Simulation summary

Ba₂BiHgSb in Cmc2₁, orthorhombic | HISS | computed band gap 0.39 eV
LaSiZn in P6₃/mmc, hexagonal | PBEsol (remark: without LO-TO splitting) | highest zone-center phonon frequency 331 cm-1
BrClLi₄O in Cmcm, orthorhombic | HSE06 | formation energy -1.85 eV/atom
Ca₂O₄Ti in Fddd, orthorhombic, neutral V_Ca defect, 28-atom cell | HLE16 | net spin moment of the cell 2 μB | largest spin moment on one atom 0.434 μB
Sb₂Sr₂Te, thin (101)-oriented layer, about 12 Å thick (on the ordered crystal's own axes), with As for the outermost Sb | PBEsol | mean distance to the nearest neighbour 3.058 Å | height between the outermost atoms 10.81 Å | distance from a replaced site to the nearest atom of the rest of the film 2.772 Å
Al₃GeW₂ in Amm2, orthorhombic | r2SCAN (remark: doubtful: the cell and its end members may not have kept one structure) | energy of mixing from WGe2 and WAl2 in the I4/mmm structure -27.46 meV/atom
AlGaP₂ in P2₁/m, monoclinic, neutral P_Ga defect, 32-atom cell | r2SCAN | mean outward shift of the defect site's first shell of neighbours 0.051 Å | largest shift of a host atom 0.403 Å
(110) NbRh₈ surface in I4/mmm, tetragonal, 11.4 Å film | r2SCAN | density of states within about 0.2 eV of the Fermi level 1.277 states/eV per atom
Ag₂Ba₈PtRh in P2/m, monoclinic, neutral V_Ag defect, 24-atom cell | vdW-DF-C09 | density of states within about 0.4 eV of the Fermi level 0.565 states/eV per atom
CdCs₂MgP₂ in P4̄m2, tetragonal, neutral V_P defect, 24-atom cell, from the pure elements | SCAN+rVV10 (remark: doubtful: it includes the strain energy of another functional's geometry) | formation energy 2.93 eV
HfNb₂Ta₂, thin (0001)-oriented layer, about 10 Å thick (on the ordered crystal's own axes), with Mo for the outermost Ta | rev-vdW-DF2 | work function 4.51 eV
IrSnZr in P6̄2c, hexagonal | r2SCAN+rVV10 | density of states within about 0.4 eV of the Fermi level 0.328 states/eV per atom
(100) Ag₂CaSe₄Si surface in I222, orthorhombic, 10.6 Å film | r2SCAN | ionization energy 5.41 eV
Ni₂PdTi in P4/mmm, tetragonal | PBEsol+DMFT | computed band gap 0.00 eV
(100) Co₇V₃ surface in C2/m, monoclinic, 6.2 Å film | r2SCAN+rVV10 (remark: doubtful) | computed band gap 0.00 eV
La₅Ru₂ in P1̄, triclinic, Ir_Ru defect, 1 in 8 | r2SCAN | density of states within about 0.4 eV of the Fermi level 0.922 states/eV per atom